DFT results

With HSE06 hybrid DFT, we obtain for BaScAu2 [P4/mmm] a heat of formation of -0.67 eV/atom.